Calculated properties

When zinc-blende GeC in F-43m is calculated with GGA-PBE, the relative total energy (Pm phase taken as zero) is -344.0 meV per atom.
When ordered In0.75Ga0.25N in P3m1 is calculated with GFN1-xTB (tight binding), the relative total energy (Pm phase taken as zero) is 14.50 meV per atom.
We ran TPSS on ordered Cd0.5Zn0.5S in P3m1 (remark: doubtful: it includes the strain energy of another functional's geometry) and found that its relative total energy (Pm phase taken as zero) is 2.53 meV per atom.
When wurtzite Si0.5Ge0.5 is calculated with GGA-PBE (remark: doubtful: it includes the strain energy of another functional's geometry), the relative total energy (Pm phase taken as zero) is 21.31 meV per atom.